compound; symmetry; functional; remark; result
NaLiSnO3; C2; SevenNet-0 (machine-learned potential); -; "Hill shear modulus 25.15 GPa; Young's modulus E in the Hill approximation 66.30 GPa; maximum zone-centre vibrational frequency of the computational cell 635.0 cm⁻¹; ν (Hill average) 0.318; aggregate compressional wave velocity VP 4.932 km s⁻¹; S-wave velocity of the polycrystalline material 2.546 km s⁻¹"
rhombohedral NaBiSSe; R3m, #160; PET-MAD-S 1.6 (machine-learned potential); -; "Hill shear modulus 24.46 GPa; Young's modulus E in the Hill approximation 60.72 GPa; elastic stiffness constant C11 79.81 GPa; elastic stiffness constant C12 23.86 GPa; elastic stiffness constant C13 23.26 GPa; elastic stiffness constant C33 56.59 GPa"
Au3Co2NiO6; C2/m; SevenNet-l3i5 (machine-learned potential); not the ground state; "Hill shear modulus 39.33 GPa; Young's modulus E in the Hill approximation 108.7 GPa; maximum zone-centre vibrational frequency of the computational cell 628.9 cm⁻¹; ν (Hill average) 0.382; aggregate compressional wave velocity VP 4.502 km s⁻¹; S-wave velocity of the polycrystalline material 1.965 km s⁻¹"
Nb2Mo4IrAl; Pm; PET-OMAD-S (machine-learned potential); -; "Hill shear modulus 105.1 GPa; Young's modulus E in the Hill approximation 272.4 GPa; ν (Hill average) 0.296; aggregate compressional wave velocity VP 5.871 km s⁻¹; S-wave velocity of the polycrystalline material 3.160 km s⁻¹; elastic-constant Debye temperature TD 420.7 K"
Cd2Hg2SSe3; P3m1; MACE-MPA-0 (machine-learned potential); -; "Hill shear modulus 12.61 GPa; Young's modulus E in the Hill approximation 34.27 GPa; elastic stiffness constant C11 57.42 GPa; elastic stiffness constant C12 34.97 GPa; elastic stiffness constant C13 27.66 GPa; elastic stiffness constant C33 70.08 GPa"
tetragonal Ba₃In₂Zn; P4/mmm, #123; PET-OMAD-S (machine-learned potential); -; "Hill shear modulus 13.68 GPa; Young's modulus E in the Hill approximation 34.62 GPa; elastic stiffness constant C11 32.37 GPa; elastic stiffness constant C12 19.37 GPa; elastic stiffness constant C13 19.51 GPa; elastic stiffness constant C33 41.94 GPa"
orthorhombic ErWO₄; Cmmm, #65; MACE-MPA-0 (machine-learned potential); -; "Hill shear modulus 76.01 GPa; Young's modulus E in the Hill approximation 199.3 GPa; ν (Hill average) 0.311; aggregate compressional wave velocity VP 5.673 km s⁻¹; S-wave velocity of the polycrystalline material 2.972 km s⁻¹; elastic-constant Debye temperature TD 417.2 K"
orthorhombic Al₃BP₃As; Pmm2, #25; MACE-MPA-0 (machine-learned potential); -; "Hill shear modulus 41.03 GPa; Young's modulus E in the Hill approximation 106.7 GPa; ν (Hill average) 0.300; HV (empirical estimate) 6.196 GPa; aggregate compressional wave velocity VP 7.105 km s⁻¹; S-wave velocity of the polycrystalline material 3.794 km s⁻¹"
orthorhombic Cs₄Au₃Ag; Pmm2, #25; DFT (PBEsol); -; "Hill shear modulus 6.37 GPa; Young's modulus E in the Hill approximation 16.55 GPa; ν (Hill average) 0.299; aggregate compressional wave velocity VP 1.833 km s⁻¹; S-wave velocity of the polycrystalline material 0.982 km s⁻¹; elastic-constant Debye temperature TD 96.57 K"
ZrHf2C2; Immm; PET-MAD-S 1.6 (machine-learned potential); -; "Hill shear modulus 118.1 GPa; Young's modulus E in the Hill approximation 277.7 GPa; ν (Hill average) 0.176; aggregate compressional wave velocity VP 5.391 km s⁻¹; S-wave velocity of the polycrystalline material 3.381 km s⁻¹; elastic-constant Debye temperature TD 447.7 K"
tetragonal BeS; P4₂/mnm, #136; DFT (LDA); -; "Hill shear modulus 46.31 GPa; Young's modulus E in the Hill approximation 119.4 GPa; elastic stiffness constant C11 134.2 GPa; elastic stiffness constant C12 75.62 GPa; elastic stiffness constant C13 57.76 GPa"
ZrW2S5Se; Cm; rVV10; -; "Hill shear modulus 25.14 GPa; Young's modulus E in the Hill approximation 63.51 GPa; ν (Hill average) 0.263"